| Compound | Space group | Case | Theory | Remark | Result |
|---|---|---|---|---|---|
| orthorhombic RhIr13Ti2 | #38 | two widely spaced dopants | OFR2 | doubtful: it includes the strain energy of another functional's geometry | interaction energy of the pair (negative for attraction) 0.057 eV |
| tetragonal ZnPd2Zr3 | #99 | gold atom occupying a palladium lattice site (13-fold site), 1 of 8 replaced | DFT (LDA) | doubtful: it includes the strain energy of another functional's geometry | substitution energy 0.27 eV |
| orthorhombic TiCaO3 | #74 | fluorine atom occupying an oxygen lattice site (4-fold site), 1 of 24 replaced | DFT (r2SCAN) | - | lattice constant a 5.440 Å; lattice constant b 7.601 Å; lattice constant c 5.449 Å; mean distance from the doped site to its 2 nearest neighbours 2.094 Å; change in volume per atom 0.639 % |
| trigonal BiHgNaF6 | #143 | neutral interstitial fluorine, 27 atoms/cell | WC | - | net spin moment of the cell 1 μB; largest spin moment on one atom 0.608 μB |
| tetragonal ZnCd2SeTe2 | #119 | neutral tellurium on the selenium site, 30 atoms/cell | DFT (r2SCAN) | - | mean outward shift of the defect site's first shell of neighbours 0.139 Å; largest shift of a host atom 0.140 Å |
| Sr3Zn2Sn4 | C2/m | - | DFT (PBEsol) | - | density of states within about 0.2 eV of the Fermi level 0.247 states/eV per atom; shear modulus (Hill average) 25.69 GPa; Young's modulus (Hill average) 64.44 GPa; Poisson's ratio (Hill average) 0.254; longitudinal speed of sound in a polycrystal 3.648 km/s; transverse speed of sound in a polycrystal 2.094 km/s |
| B20 NiSi | P213 | (001) surface, 4.5 Å film | PET-OMat-S (machine-learned potential) | - | surface energy 0.93 J/m2 |
| hexagonal Ga3CoTi2 | #194 | (10-10) surface, 4.3 Å thick layer | DFT (PBEsol) | - | surface energy 1.70 J/m2 |
| cubic Cu4IrHf | #216 | - | DFT (r2SCAN) | - | lattice constant a 6.792 Å |
| trigonal Pd6Y2P3 | #157 | neutral interstitial phosphorus, 33-site supercell, all Δμ = 0 relative to the elemental phases | r2SCAN-L | doubtful: it includes the strain energy of another functional's geometry | defect formation energy 0.32 eV |
| tetragonal Sn4CdSe5 | #139 | (1 1 0) surface, 11.8 Å thick layer | DFT (r2SCAN) | - | mean distance to the nearest neighbour 2.704 Å; distance between the film's outermost nuclei 9.190 Å; shortest distance between two atoms 2.645 Å |
| hexagonal Co5Si3 | #193 | neutral cobalt-site vacancy (15-fold site), 32 atoms/cell | hybrid DFT (HSE06) | - | density of states within about 0.4 eV of the Fermi level 0.157 states/eV per atom; spin polarisation near the Fermi level 21.33 %; net spin moment of the cell 21.02 μB; largest spin moment on one atom 1.421 μB |
| tetragonal Pd5YTe | #123 | - | DFT (r2SCAN) | - | density of states within about 0.4 eV of the Fermi level 0.348 states/eV per atom |
| hexagonal CuNi2Ru | #187 | neutral ruthenium on the copper site, 36 atoms/cell | DFT (r2SCAN) | doubtful | net spin moment of the cell 6.48 μB |
| trigonal Bi3Sc9CN2 | #164 | - | PET-OMat-S (machine-learned potential) | - | energy of formation -0.89 eV/atom |
| cubic PdPtZrMg | #216 | zinc atom occupying a magnesium lattice site, 1 of 8 replaced | DFT (r2SCAN) | - | substitution energy 0.37 eV |